DFT results

Formula & Symmetry & Case & Functional & Remark & Result \\
\hline
silicon carbide & P63mc, #186 & N on C's site at the stacking fault (4,1) on (0001), 4H, Zhdanov sequence towards the Si face, q = +1 & r2SCAN (VASP) & not checked against measurements; uncertain by about 0.005 eV from the potential step across the fault & segregation energy (on the site nearest the fault plane, negative if bound, from the bulk's hexagonal site, from the side of the polar fault on which the guest's energy is lower) 0.093 eV; segregation energy (on the lowest site near the fault, negative if bound, from the bulk's hexagonal site, from the side of the polar fault on which the guest's energy is lower) 0.037 eV \\
gallium nitride & P63mc, #186 & interstitial Li at the I2 stacking fault on (0001), charge state +1 & PBEsol on r2SCAN geometries & not checked against measurements & minimum segregation energy over sites in the planar fault, for the side of the polar fault on which the defect has the lower energy, negative if bound to the fault -0.210 eV \\
single Ga-for-Ir substitution 0.8 Å under the terminating Si plane of IrSi(011) & - & b < a < c setting, Ga relaxes off-site & BEEF-vdW on rescaled rev-vdW-DF2 geometries & the same calculation in rev-vdW-DF2 missed its lab check on pure metals; reference state: a whole plane shifted sideways, so it may depend on the slab's size & energy of segregation from the corresponding site 3.5 Å deep to this site (negative if favorable) -0.60 eV \\
ruthenium & P63/mmc, #194 & Cu on Ru's site at the I2 stacking fault on (0001) & PBEsol on r2SCAN geometries & not checked against measurements; the reference site may not be converged & ΔE_seg (site adjacent to the fault plane, nearest position, negative = segregation favored) -0.351 eV \\